crystal & symmetry & theory & mean interatomic distance between silicon and its 3 nearest neighbouring atoms [Å] \\
\hline
GeSi3C3Sn & Cm & r²SCAN & 1.956 \\